SrZn2N2 [P-3m1] was studied in PBEsol, where its density equals 6.176 g cm⁻³, its average nearest-neighbor distance ⟨dNN⟩ equals 2.220 Å, its lattice parameter a equals 3.513 Å, its unit cell dimension c equals 6.198 Å and its avg. NN distance at the N site (4 neighbors) equals 2.133 Å. Within HSE06, Rh3TiZr2 [P4/mmm, #123] is found to have a calculated band gap of 0.00 eV. MoW2Ta3 [Cmm2, #35] was studied in HSE06, where its formation energy equals -0.07 eV per atom. Cd2MgTe3 [Cmc21, #36] (-0.75% uniaxial strain along [001]) was studied in r2SCAN+D3(BJ), where its energy relative to the unstrained structure equals 0.319 meV atom⁻¹ and its longitudinal stress in uniaxial tension (+) or compression (−) equals -0.396 GPa. Te2Se [R3m] (-2.4% biaxial strain in the (0001) plane) was studied in r2SCAN+D3(BJ), where its εzz (z normal to the (0001) plane) equals 1.843 %. Pt5Mg [P4/mmm] was studied in HSE06, where its formation energy equals -0.33 eV per atom. Within WC, CrTi5 [P4/mmm, #123] is found to have a D(E) averaged from about 0.2 eV below to about 0.2 eV above EF of 1.793 states/eV per atom. SnAs2Te4 [R-3m, #166] was studied in rVV10, where its bulk modulus B0 equals 39 GPa. CO2 [Pa-3, #205] (at 6 GPa) was studied in DD-RSH-CAM, where its calculated band gap equals 12.43 eV. Within MS0, FeSi [Pm-3m, #221] (+1% biaxial strain in the (111) plane) is found to have an atomic volume of 10.2 Å³/atom. SnGe5Si2 [Cmm2] was studied in HSE03, where its calculated band gap equals 0.33 eV. Hf3Te2 [I4/mmm, #139] (+1.5% uniaxial strain along [100]) was studied in PBEsol, where its D(E) averaged from about 0.2 eV below to about 0.2 eV above EF equals 0.502 states/eV per atom.